Simulation summary

crystal  symmetry  method  remark  energy of mixing from CsBa2 and CsNa2 in the P63/mmc structure [meV/atom]
Cs<sub>4</sub>BaNa<sub>7</sub>  P-3m1, No. 164  MS2  doubtful: it includes the strain energy of another functional's geometry  23.17